DFT results

Formula  Space group  System  Theory  Result
Ni0.254Al0.746  Fm-3m  random alloy  r2SCAN  mixing enthalpy -237.3 meV atom⁻¹; interaction parameter of mixing Ω_mix -1.252 eV per shared site; net spin magnetic moment per atom 0.00 μ_B/atom; density 4.20 g/cc; relative excess volume V^E/V_Vegard -3.8 %
Bi₀.₅Y₀.₅VO₄  I4₁/amd  configurationally random alloy  r2SCAN  mixing enthalpy 3.3 meV atom⁻¹; interaction parameter of mixing Ω_mix 0.080 eV per shared site; density 5.29 g/cc; relative excess volume V^E/V_Vegard 0.0 %
Gd2Si0.25Ge0.75O5  P21/c  random alloy  r2SCAN  mixing enthalpy 3.1 meV atom⁻¹; interaction parameter of mixing Ω_mix 0.133 eV per shared site; net spin magnetic moment per atom 0.00 μ_B/atom; density 7.02 g/cc; relative excess volume V^E/V_Vegard 0.1 %
La₀.₇₅Y₀.₂₅B₆  Pm3̄m  configurationally random alloy  r2SCAN  mixing enthalpy 1.2 meV atom⁻¹; interaction parameter of mixing Ω_mix 0.046 eV per shared site; density 4.49 g/cc; relative excess volume V^E/V_Vegard 0.0 %